Dy2O3 in Ia-3, #206, interstitial As atom
functional: r2SCAN with HSE06 band edges
remark: a lower state may be missing; a further charge may be stable
most positive thermodynamically stable charge state: 5 e
q_min (lowest stable charge state): -3 e

the reaction Rh(Me-amd)* → Rh(CH3NC(CH3)NCH2)* + H* on Al/Rh-terminated RhAl(110), Me-amd: N,N'-dimethylacetamidinate
functional: r2SCAN+rVV10//rev-vdW-DF2
remark: this method puts whole depositions too far uphill
ΔEr (each adsorbed species calculated separately): -0.27 eV